{"formula": "cubic LiHfIrGe", "sg": "F-43m, cubic", "xc": "PET-MAD-S 1.6 (machine-learned potential)", "v_L (polycrystal) [km/s]": 4.321, "aggregate shear-wave velocity V_S [km/s]": 2.132, "Debye characteristic temperature from elastic data [K]": 287.5}
{"formula": "cubic WMn2", "sg": "Fd-3m, cubic", "xc": "SevenNet-l3i5 (machine-learned potential)", "v_L (polycrystal) [km/s]": 5.116, "aggregate shear-wave velocity V_S [km/s]": 2.613, "Debye characteristic temperature from elastic data [K]": 376.5}
{"formula": "monoclinic Ca2MgY3Te3Se3", "sg": "Cm, monoclinic", "xc": "DFT-PBEsol", "v_L (polycrystal) [km/s]": 4.389, "aggregate shear-wave velocity V_S [km/s]": 2.487, "Debye characteristic temperature from elastic data [K]": 278.6}
{"formula": "AuMnS2", "sg": "R-3m", "xc": "DFT-r2SCAN", "remark": "doubtful: it relaxed to a cell whose proportions differ from the given one's by over 8%", "v_L (polycrystal) [km/s]": 3.712, "aggregate shear-wave velocity V_S [km/s]": 1.451, "Debye characteristic temperature from elastic data [K]": 180.2}
{"formula": "cubic Lu4Pd3PtBi4", "sg": "P-43m, cubic", "xc": "DFT-r2SCAN", "v_L (polycrystal) [km/s]": 3.567, "aggregate shear-wave velocity V_S [km/s]": 1.898, "Debye characteristic temperature from elastic data [K]": 218.6}
{"formula": "cubic ScHfRuPt", "sg": "F-43m, cubic", "xc": "MACE-MPA-0 (machine-learned potential)", "v_L (polycrystal) [km/s]": 4.314, "aggregate shear-wave velocity V_S [km/s]": 1.914, "Debye characteristic temperature from elastic data [K]": 248.8}
{"formula": "cubic MgHg3Se4", "sg": "P-43m, cubic", "xc": "DFT-PBEsol", "v_L (polycrystal) [km/s]": 3.150, "aggregate shear-wave velocity V_S [km/s]": 1.423, "Debye characteristic temperature from elastic data [K]": 156.8}
{"formula": "cubic Rb2NaZnF6", "sg": "Fm-3m, cubic", "xc": "SevenNet-0 (machine-learned potential)", "v_L (polycrystal) [km/s]": 3.976, "aggregate shear-wave velocity V_S [km/s]": 2.133, "Debye characteristic temperature from elastic data [K]": 280.8}
{"formula": "Nb6PdRh", "sg": "Pm-3", "xc": "DFT-PBEsol", "v_L (polycrystal) [km/s]": 5.817, "aggregate shear-wave velocity V_S [km/s]": 2.946, "Debye characteristic temperature from elastic data [K]": 384.4}
{"formula": "cubic TaTiWMo", "sg": "F-43m, cubic", "xc": "PET-OMat-S (machine-learned potential)", "v_L (polycrystal) [km/s]": 4.309, "aggregate shear-wave velocity V_S [km/s]": 1.531, "Debye characteristic temperature from elastic data [K]": 203.6}
{"formula": "Ca3La3As2PS3", "sg": "Cm", "xc": "DFT-PBEsol", "v_L (polycrystal) [km/s]": 5.048, "aggregate shear-wave velocity V_S [km/s]": 2.938, "Debye characteristic temperature from elastic data [K]": 329.4}
{"formula": "triclinic PtGeSe2Te2", "sg": "P-1, triclinic", "xc": "r2SCAN+rVV10", "remark": "doubtful: it relaxed to a cell whose proportions differ from the given one's by over 8%", "v_L (polycrystal) [km/s]": 2.860, "aggregate shear-wave velocity V_S [km/s]": 1.643, "Debye characteristic temperature from elastic data [K]": 186.3}
{"formula": "orthorhombic InAl3AsSb3", "sg": "Amm2, orthorhombic", "xc": "DFT-PBEsol", "v_L (polycrystal) [km/s]": 4.481, "aggregate shear-wave velocity V_S [km/s]": 2.480, "Debye characteristic temperature from elastic data [K]": 267.9}
{"formula": "half-Heusler HfIrBi", "xc": "DFT-PBEsol", "v_L (polycrystal) [km/s]": 3.962, "aggregate shear-wave velocity V_S [km/s]": 2.014, "Debye characteristic temperature from elastic data [K]": 241.2}
{"formula": "monoclinic Sr2Mg2Au2Si3Ge", "sg": "C2, monoclinic", "xc": "DFT-PBEsol", "v_L (polycrystal) [km/s]": 4.606, "aggregate shear-wave velocity V_S [km/s]": 2.713, "Debye characteristic temperature from elastic data [K]": 328.3}
{"formula": "rhombohedral Sr3Be3Sb2AsH3", "sg": "R3, rhombohedral", "xc": "DFT-PBEsol", "v_L (polycrystal) [km/s]": 4.910, "aggregate shear-wave velocity V_S [km/s]": 3.059, "Debye characteristic temperature from elastic data [K]": 386.4}
{"formula": "tetragonal Zr3ScIn2Al2", "sg": "I4mm, tetragonal", "xc": "DFT-PBEsol", "v_L (polycrystal) [km/s]": 5.239, "aggregate shear-wave velocity V_S [km/s]": 2.943, "Debye characteristic temperature from elastic data [K]": 359.2}
{"formula": "cubic IrRh7", "sg": "Fm-3m, cubic", "xc": "GFN1-xTB (tight binding)", "v_L (polycrystal) [km/s]": 4.916, "aggregate shear-wave velocity V_S [km/s]": 2.636, "Debye characteristic temperature from elastic data [K]": 361.1}
{"formula": "orthorhombic Cs2Na2PoTe", "sg": "Imma, orthorhombic", "xc": "DFT-PBEsol", "v_L (polycrystal) [km/s]": 2.380, "aggregate shear-wave velocity V_S [km/s]": 1.284, "Debye characteristic temperature from elastic data [K]": 124.4}
{"formula": "Hf2TiIr9", "sg": "P-3m1", "xc": "DFT-r2SCAN", "v_L (polycrystal) [km/s]": 5.215, "aggregate shear-wave velocity V_S [km/s]": 2.936, "Debye characteristic temperature from elastic data [K]": 394.3}
{"formula": "monoclinic Ba2Y2Ag2S2Te3Se", "sg": "Cm, monoclinic", "xc": "DFT-PBEsol", "v_L (polycrystal) [km/s]": 3.789, "aggregate shear-wave velocity V_S [km/s]": 2.175, "Debye characteristic temperature from elastic data [K]": 239.3}
{"formula": "cubic SrZn2Y", "sg": "Fm-3m, cubic", "xc": "PET-OMat-S (machine-learned potential)", "v_L (polycrystal) [km/s]": 3.910, "aggregate shear-wave velocity V_S [km/s]": 2.247, "Debye characteristic temperature from elastic data [K]": 251.5}
{"formula": "cubic yttrium niobate", "sg": "F-43m, cubic", "xc": "SevenNet-0+D3(BJ) (machine-learned potential)", "v_L (polycrystal) [km/s]": 5.497, "aggregate shear-wave velocity V_S [km/s]": 1.720, "Debye characteristic temperature from elastic data [K]": 181.6}
{"formula": "tetragonal La3LuCo4Si4", "sg": "I4mm, tetragonal", "xc": "DFT-PBEsol", "remark": "doubtful: it relaxed to a cell whose proportions differ from the given one's by over 8%", "v_L (polycrystal) [km/s]": 4.059, "aggregate shear-wave velocity V_S [km/s]": 2.263, "Debye characteristic temperature from elastic data [K]": 284.6}